Calculated properties

DFT-r2SCAN predicts that a neutral Y vacancy (next to 4 Pd and 4 Zn) in trigonal ZnPd₂Y₃ (#164) (pure-element reservoirs, 36-atom supercell) has a formation energy of 1.86 eV. r2SCAN+rVV10 gives the (0001) facet of rhombohedral Zn₆Ti (#166) (thickness t = 13.8 Å) a vacuum work function of 4.03 eV. r2SCAN+SOC gives a substitutional Sr impurity at the Ca site in tetragonal In₉LaCa₂ (#123) (on 1 of 4 sublattice sites) a substitution energy E_sub of 0.13 eV. PBEsol+SOC predicts that tetragonal InNi₂Np₂ (#127) (remark: not the ground state) has a magnetic moment of 1.22 Bohr magnetons per atom. EAM (force field) predicts that the (10-11) facet of rhombohedral Al₂CuAg₂ (#166) (thickness t = 9.9 Å) (remark: doubtful: the cells may differ in a second way, such as a distortion that only some of them made, so their differences needn't come from the stated change) has a specific surface energy of 1.18 J/m^2. DFT-HSE06 gives PtNi6Cu (P4/mmm) an electronic density of states near the Fermi level (within about 0.4 eV) of 0.384 states/eV per atom, a near-EF spin polarization of -44.94 % and a maximum local spin moment of 1.043 μB. vdW-DF-cx gives a neutral Hf-on-Ru antisite in HfRu3C (Pm-3m) (40-atom cell, from the pure elements) (remark: doubtful: it includes the strain energy of another functional's geometry) a formation energy of 1.05 eV. WC gives the (11-20) facet of rhombohedral Mo₂V₃ (#166) (thickness t = 8.5 Å) (remark: doubtful: it includes the strain energy of another functional's geometry) a specific surface energy of 2.89 J/m^2. DFT-HSE06 predicts that the (0 0 1) facet of orthorhombic NiCrP (#62) (thickness t = 6.7 Å) (remark: not the ground state) has a magnetic moment of 1.03 Bohr magnetons per atom. r2SCAN+D3(BJ) predicts that monoclinic Nb₂Hf₂S₅Te₃ (#6) has an a-axis lattice constant of 6.240 Å, a cell length b of 3.585 Å and a lattice parameter c of 13.06 Å. rev-vdW-DF2 predicts that the (1 0 0) facet of monoclinic ordered Ga₀.₆Al₀.₄Sb (#5) (thickness t = 19.4 Å) (remark: doubtful: it includes the strain energy of another functional's geometry) has a specific surface energy of 0.79 J/m^2. r2SCAN+rVV10 gives a substitutional In impurity at the Zn site in orthorhombic ZnCaSrPAs (#36) (on 1 of 6 sublattice sites) (remark: doubtful: it includes the strain energy of another functional's geometry) a substitution energy E_sub of 1.28 eV. DFT-PBEsol predicts that a substitutional Pt impurity at the Ni site (site 2 of 6) in trigonal In₅Cu₂Au₂Ni₆ (#156) (on 1 of 18 sublattice sites) has an electronic density of states near the Fermi level (within about 0.4 eV) of 0.577 states/eV per atom. DFT-PBEsol gives a substitutional Na impurity at the Ir site in A15 IrNb₃ (on 1 of 8 sublattice sites) an electronic density of states near the Fermi level (within about 0.4 eV) of 0.828 states/eV per atom. r2SCAN+rVV10 gives a substitutional Ti impurity at the Fe site in epsilon-FeSi (#198) (6.25% Ti doping) a net spin magnetization integrated over the cell of 10.04 μB and a maximum local spin moment of 1.637 μB. MACE-MPA-0+D3(BJ) (machine-learned potential) predicts that a substitutional Zr impurity at the Ag site (5-fold site) in tetragonal Ag₆SiSO₈ (#141) (on 1 of 12 sublattice sites) has a substitution energy E_sub of -4.19 eV.